First-principles data

Crystal, Case, Theory, Remark, Result
bare W(110), "C atom (in CO; bonded to O, and to 4 W of the surface) of reacted CO2 (split into CO (on W) and O (on W)), coverage 0.88 per nm²", RPBE ΔSCF on r2SCAN+rVV10 geometries, not checked against measurements; other products may be lower, "ΔBE(C 1s) vs. C bonded to 2 O in gas-phase CO2, after adding the work function Φ of the adsorbate-free surface -7.78 eV"
0.25 ML O(hcp)/Ru(0001)-(2×2), "C atom (bonded to H and 2 N; C-N 1.34 Å) of intact adsorbed 1,2,4-triazole, surface coverage 0.99 nm⁻²", PBEsol ΔSCF on r2SCAN+rVV10 geometries, not checked against measurements, "core-level C 1s binding-energy shift (relative to C bonded to H and 2 N in gaseous triazole, 1.32 and 1.36 Å from its heavy neighbours, after adding the adsorbate-free surface's work function) -1.33 eV"